DFT results

amorphous InGaZnO4, In atom (bonded to 6 O at 2.09 to 2.47 Å), defect-free, quenched sample 5; LAK on r2SCAN geometries (remark: such values missed their lab check, which had only other elements; a learned potential made the glass); indium-115 quadrupolar coupling C_Q: 133 MHz
clean Si(100)-p(2×2) (buckled dimers) + 5.1 HF/nm², recoil ejection of F from the surface, kick along the outward normal to the F atom, which has 1 F-Si bond to the surface and is outermost, 1.18 nm² cell at 0 K; HSE06 on r2SCAN geometries (remark: the same calculation in r2SCAN missed its lab check on differences between elements' cohesive energies); neutral F removal energy at frozen geometry: 6.09 eV
clean (0001) surface of ruthenium, reaction Ru(EtCp)2 → C14H17Ru* + H* (by C-H scission; Ru(EtCp)2 = bis(ethylcyclopentadienyl)ruthenium) at a full inhibitor layer of chlorotrimethylsilane (bound by SiMe3Cl → SiC3H8Cl* + ½ H2; 1.9 per nm²), less one molecule per cell,, 1.57 nm² cell; optB88-vdW//r2SCAN+rVV10 (remark: not checked against measurements; an unconfirmed saddle; the inhibitors move aside, over an unknown barrier; the reference layer relaxed to a lower form); ΔE_TS (vs. separated reactants): -0.88 eV; E_a from the adsorbed state: 0.58 eV; inhibitor-induced shift in transition-state energy (inhibited minus uninhibited surface, each at its best site): 0.80 eV
adsorbed CF on amorphous SiO2 at an OH coverage of 4.1 groups per nm², coverage 0.69 per nm², reacted: split into CO (with O from the surface, on Si) and F (on Si), 1 C-F bond opened; ωB97M-V//r2SCAN+rVV10 (remark: the same calculation in r2SCAN+rVV10 missed its lab check; one small patch, and a learned potential made the glass; the surface is metastable, as it has a lower form; other products may be lower); adsorption energy with surface reaction, referenced to the gas-phase molecule (exothermic negative): -2.23 eV